First-principles data

Formula  Symmetry  Case  Method  Remark  Result
alpha-quartz silica  P3<sub>2</sub>21  Au dopant on a Si site, charge -2, spin 1/2, about C1 symmetry, nucleus: O with 1 Si at 1.57 Å and 1 Au at 1.97 Å, 1.97 Å from the atom with the most spin, the lower in isotropic coupling's size of 2 such  PBEsol on HSE06 geometries  -  a<sub>iso</sub>(¹⁷O) -6.16 MHz; uniaxial hyperfine constant b of the oxygen-17 nucleus (A∥ = a + 2b) -10.2 MHz; ¹⁷O quadrupole coupling constant -4.84 MHz; net spin within the atom's Voronoi cell 0.068 electrons
monoclinic hafnium oxide  -  interstitial Co atom, charge +3, spin 1, about Ci symmetry, nucleus: O with 4 Hf at 2.15 to 2.27 Å, 2.58 Å from the atom with the most spin, mean of 2 alike  PBEsol on HSE06 geometries  another electronic state than HSE06's  a<sub>iso</sub>(¹⁷O) -8.50 MHz; uniaxial hyperfine constant b of the oxygen-17 nucleus (A∥ = a + 2b) -5.12 MHz; net spin within the atom's Voronoi cell 0.060 electrons